DFT results

| Formula | Symmetry | Case | Method | Work function Φ [eV] |
|---|---|---|---|---|
| (100)-oriented intermetallic Ca4Zn3In surface | I4/mmm | t_film = 7.8 Å | DFT (PBEsol) | 3.30 |
| (11-20)-oriented InN2SbTi4 surface | P-6m2 | t_film = 7.9 Å | r2SCAN meta-GGA | 3.72 |
| (010)-oriented intermetallic TaNb5Ru6 surface | Immm | t_film = 10.3 Å | r2SCAN meta-GGA | 4.05 |
| (11-20)-oriented intermetallic BaRh2Zn surface | R3m | t_film = 8.7 Å | rev-vdW-DF2 | 3.37 |
| (010)-oriented AlIn2Ir2NiTi3 surface | Amm2 | t_film = 6.3 Å | HSE06 hybrid DFT | 4.50 |
| VNiGe | Pnma | (001) surface, 7.0 Å film | r2SCAN meta-GGA | 4.53 |
| Sr2CaZn9 | C2/m | (100) surface, 9.0 Å film | HSE06 hybrid DFT | 2.93 |
| (11-20)-oriented intermetallic CaScPt2Ga2 surface | P-3m1 | t_film = 4.4 Å | HSE06 hybrid DFT | 3.95 |